DFT results

PBEsol gives monoclinic (P21/c) ZrO2 with Mg on 3.12% of the cation sites and compensating vacancies on 1.56% of the O sites (stress-free, one quasi-random Zr31MgO63 cell) (remark: not checked against measurements) a relative energy with respect to the ferroelectric Pca2_1 phase of -51.2 meV per formula unit.

HSE06 on r²SCAN+rVV10 geometries gives tetragonal (P42/nmc) HfO2 with Sc on 6.25% of the cation sites, compensating vacancies on 1.56% of the O sites and uncompensated vacancies on 3.12% of the O sites (stress-free, one quasi-random Hf30Sc2O61 cell) (remark: the same calculation in r2SCAN+rVV10 missed its lab check; the tetragonal cell is distorted, and is tetragonal only on average) a relative energy with respect to the ferroelectric Pca2_1 phase of 35.2 meV per formula unit.

HSE06 on r²SCAN+rVV10 geometries predicts that Ge-doped monoclinic ZrO$_2$ (P21/c) with 9.38% of cation sites substituted (stress-free, one quasi-random Zr29Ge3O64 cell) (remark: not checked against measurements; the polar phase is strongly distorted) has a relative energy with respect to the ferroelectric Pca2_1 phase of -50.3 meV per formula unit.

PBEsol predicts that La-doped, O-deficient tetragonal HfO$_2$ (P42/nmc) with La on 18.8% of cation sites and compensating vacancies on 4.69% of O sites (stress-free, one quasi-random Hf26La6O61 cell) (remark: the same calculation in r2SCAN+rVV10 missed its lab check; the polar phase is strongly distorted; the tetragonal cell is distorted, and is tetragonal only on average) has a relative energy with respect to the ferroelectric Pca2_1 phase of -43.4 meV per formula unit.

r2SCAN gives monoclinic (P21/c) HfO2 with V on 12.5% of the cation sites and N on 6.25% of the anion sites (stress-free, one quasi-random Hf28V4O60N4 cell) (remark: not checked against measurements) a relative energy with respect to the ferroelectric Pca2_1 phase of -38.5 meV per formula unit.

PBEsol predicts that tetragonal (P42/nmc) HfO2 with Y on 12.5% of the cation sites and Nb on 12.5% of the cation sites (stress-free, one quasi-random Hf24Y4Nb4O64 cell) (remark: the same calculation in r2SCAN+rVV10 missed its lab check) has a relative energy with respect to the ferroelectric Pca2_1 phase of 9.9 meV per formula unit.

r2SCAN predicts that the antipolar Pbca phase of Hf$_{0.5}$Zr$_{0.5}$O$_2$ with 12.5% C substitution on the cation sublattice (stress-free, one quasi-random Hf14Zr14C4O64 cell) (remark: not checked against measurements) has a relative energy with respect to the ferroelectric Pca2_1 phase of -14.5 meV per formula unit.

HSE06 on r²SCAN+rVV10 geometries predicts that La,Ta co-doped antipolar orthorhombic Pbca HfO$_2$ with 12.5% La and 12.5% Ta on the cation sites (stress-free, one quasi-random Hf24La4Ta4O64 cell) (remark: not checked against measurements; the polar phase is strongly distorted) has a relative energy with respect to the ferroelectric Pca2_1 phase of 10.0 meV per formula unit.

LDA gives dual cation-doped m-ZrO$_2$ (P21/c) with La on 12.5% and Ce on 6.25% of cation sites and charge-compensating vacancies on 3.12% of O sites (stress-free, one quasi-random Zr26La4Ce2O62 cell) (remark: not checked against measurements; the polar phase is strongly distorted) a relative energy with respect to the ferroelectric Pca2_1 phase of 47.2 meV per formula unit.

r²SCAN+rVV10 predicts that Al-Ta co-doped m-ZrO$_2$ (P21/c), 3.12 cat% Al and 3.12 cat% Ta (stress-free, one quasi-random Zr30AlTaO64 cell) (remark: not checked against measurements) has a relative energy with respect to the ferroelectric Pca2_1 phase of -36.6 meV per formula unit.

r2SCAN gives Al-Ta co-doped m-ZrO$_2$ (P21/c), 6.25 cat% Al and 6.25 cat% Ta (stress-free, one quasi-random Zr28Al2Ta2O64 cell) (remark: not checked against measurements) a relative energy with respect to the ferroelectric Pca2_1 phase of -49.5 meV per formula unit.

r²SCAN+rVV10 gives Lu-Nb co-doped m-HfO$_2$ (P21/c), 6.25 cat% Lu and 6.25 cat% Nb (stress-free, one quasi-random Hf28Lu2Nb2O64 cell) (remark: not checked against measurements) a relative energy with respect to the ferroelectric Pca2_1 phase of -39.2 meV per formula unit.

HSE06 on r²SCAN+rVV10 geometries gives non-polar orthorhombic (Pbcn) HfO2 with uncompensated vacancies on 3.12% of the O sites (stress-free, Hf32O62 cell) (remark: not checked against measurements) a relative energy with respect to the ferroelectric Pca2_1 phase of 26.4 meV per formula unit.

r2SCAN gives (Al, Ge)-codoped HfO$_2$ in the antipolar Pbca structure (12.5% and 6.25% cation substitution, respectively, with compensating vacancies at 3.12% of O sites) (stress-free, one quasi-random Hf26Al4Ge2O62 cell) (remark: not checked against measurements; the polar phase is strongly distorted) a relative energy with respect to the ferroelectric Pca2_1 phase of 6.4 meV per formula unit.

HSE06 on r²SCAN+rVV10 geometries gives Sr-doped, O-deficient tetragonal Hf$_{0.5}$Zr$_{0.5}$O$_2$ (P42/nmc) with Sr on 3.12% of cation sites and compensating vacancies on 1.56% of O sites (stress-free, one quasi-random Zr16Hf15SrO63 cell) (remark: the same calculation in r2SCAN+rVV10 missed its lab check; the tetragonal cell is distorted, and is tetragonal only on average) a relative energy with respect to the ferroelectric Pca2_1 phase of 35.1 meV per formula unit.

HSE06 on r²SCAN+rVV10 geometries gives monoclinic (P21/c) ZrO2 with Si on 6.25% of the cation sites and uncompensated vacancies on 1.56% of the O sites (stress-free, one quasi-random Zr30Si2O63 cell) (remark: not checked against measurements) a relative energy with respect to the ferroelectric Pca2_1 phase of -57.3 meV per formula unit.

r2SCAN predicts that ZrO$_2$ in the tetragonal P42/nmc phase with 12.5% gadolinium and 12.5% tantalum substitution on the cation sublattice (stress-free, one quasi-random Zr24Gd4Ta4O64 cell) (remark: the same calculation in r2SCAN+rVV10 missed its lab check) has a relative energy with respect to the ferroelectric Pca2_1 phase of -18.4 meV per formula unit.

r²SCAN+rVV10 gives non-polar orthorhombic (Pbcn) HfO$_2$ with Mo on 6.25% of the cation sites and charge-compensating vacancies on 3.12% of the cation sites (stress-free, one quasi-random Hf29Mo2O64 cell) (remark: not checked against measurements) a relative energy with respect to the ferroelectric Pca2_1 phase of 46.7 meV per formula unit.

PBEsol predicts that dual cation-doped m-ZrO$_2$ (P21/c) with Gd on 6.25% and Ge on 3.12% of cation sites and charge-compensating vacancies on 1.56% of O sites (stress-free, one quasi-random Zr29Gd2GeO63 cell) (remark: not checked against measurements) has a relative energy with respect to the ferroelectric Pca2_1 phase of -37.5 meV per formula unit.

r²SCAN+rVV10 gives vacancy-compensated Pbcn-HfO$_2$ containing 6.25 at.% Y and 6.25 at.% Sc on a cation basis with 3.12% of its O sites empty (stress-free, one quasi-random Hf28Y2Sc2O62 cell) (remark: not checked against measurements) a relative energy with respect to the ferroelectric Pca2_1 phase of 101.1 meV per formula unit.

r²SCAN+rVV10 predicts that the tetragonal polymorph of Hf$_{0.5}$Zr$_{0.5}$O$_2$ (P42/nmc) with cerium replacing 18.8% of the host cations (stress-free, one quasi-random Hf13Zr13Ce6O64 cell) (remark: this method missed its lab check; the tetragonal cell is distorted, and is tetragonal only on average) has a relative energy with respect to the ferroelectric Pca2_1 phase of 5.0 meV per formula unit.

LDA predicts that Y,Nb co-doped antipolar orthorhombic Pbca ZrO$_2$ with 3.12% Y and 3.12% Nb on the cation sites (stress-free, one quasi-random Zr30YNbO64 cell) (remark: not checked against measurements) has a relative energy with respect to the ferroelectric Pca2_1 phase of -13.7 meV per formula unit.

r2SCAN gives the antipolar Pbca phase of ZrO$_2$ with Er substituted on 6.25% of the cation sites and 1.56% of the O sites vacant for charge compensation (stress-free, one quasi-random Zr30Er2O63 cell) (remark: not checked against measurements) a relative energy with respect to the ferroelectric Pca2_1 phase of -5.7 meV per formula unit.

r2SCAN predicts that (Al, Y)-codoped HfO$_2$ in the antipolar Pbca structure (6.25% and 6.25% cation substitution, respectively, with compensating vacancies at 3.12% of O sites) (stress-free, one quasi-random Hf28Al2Y2O62 cell) (remark: not checked against measurements; the polar phase is strongly distorted) has a relative energy with respect to the ferroelectric Pca2_1 phase of -10.6 meV per formula unit.

r2SCAN predicts that tetragonal (P42/nmc) ZrO$_2$ co-doped with La on 12.5% and Ge on 6.25% of the cation sites, with compensating vacancies on 3.12% of the O sites (stress-free, one quasi-random Zr26La4Ge2O62 cell) (remark: the same calculation in r2SCAN+rVV10 missed its lab check; the polar phase is strongly distorted; a more distorted form of the stress-free polar phase is lower; the tetragonal cell is distorted, and is tetragonal only on average) has a relative energy with respect to the ferroelectric Pca2_1 phase of -52.6 meV per formula unit.

HSE06 on r²SCAN+rVV10 geometries gives Hf$_{0.5}$Zr$_{0.5}$O$_2$ in the tetragonal P42/nmc phase with 6.25% gadolinium and 6.25% tantalum substitution on the cation sublattice (stress-free, one quasi-random Hf14Zr14Gd2Ta2O64 cell) (remark: the same calculation in r2SCAN+rVV10 missed its lab check) a relative energy with respect to the ferroelectric Pca2_1 phase of 34.3 meV per formula unit.

HSE06 on r²SCAN+rVV10 geometries gives Cd-doped, O-deficient tetragonal Hf$_{0.5}$Zr$_{0.5}$O$_2$ (P42/nmc) with Cd on 6.25% of cation sites and compensating vacancies on 3.12% of O sites (stress-free, one quasi-random Hf15Zr15Cd2O62 cell) (remark: the same calculation in r2SCAN+rVV10 missed its lab check; the tetragonal cell is distorted, and is tetragonal only on average) a relative energy with respect to the ferroelectric Pca2_1 phase of -5.7 meV per formula unit.

r²SCAN+rVV10 gives monoclinic (P21/c) ZrO2 with Al on 9.38% of the cation sites and V on 9.38% of the cation sites (stress-free, one quasi-random Zr26Al3V3O64 cell) (remark: not checked against measurements; the polar phase is strongly distorted) a relative energy with respect to the ferroelectric Pca2_1 phase of -41.3 meV per formula unit.

r2SCAN gives Mn-doped, O-deficient tetragonal Hf$_{0.5}$Zr$_{0.5}$O$_2$ (P42/nmc) with Mn on 6.25% of cation sites and compensating vacancies on 3.12% of O sites (stress-free, one quasi-random Hf15Zr15Mn2O62 cell) (remark: the same calculation in r2SCAN+rVV10 missed its lab check) a relative energy with respect to the ferroelectric Pca2_1 phase of 16.5 meV per formula unit.

LDA predicts that m-ZrO$_2$ (P21/c) with Si on 6.25% of cation sites, arranged so the dopants fill neighbouring cation planes in turn, the planes normal to the polar phase's b axis (stress-free, Zr30Si2O64 cell) (remark: not checked against measurements; the monoclinic phase is strongly distorted) has a relative energy with respect to the ferroelectric Pca2_1 phase of -44.9 meV per formula unit.

r2SCAN gives tetragonal (P42/nmc) ZrO2 with Si on 6.25% of the cation sites (stress-free, one quasi-random Zr30Si2O64 cell) (remark: the same calculation in r2SCAN+rVV10 missed its lab check) a relative energy with respect to the ferroelectric Pca2_1 phase of -35.0 meV per formula unit.

r²SCAN+rVV10 gives Cr-doped, O-deficient tetragonal ZrO$_2$ (P42/nmc) with Cr on 6.25% of cation sites and compensating vacancies on 1.56% of O sites (stress-free, one quasi-random Zr30Cr2O63 cell) (remark: this method missed its lab check) a relative energy with respect to the ferroelectric Pca2_1 phase of 24.9 meV per formula unit.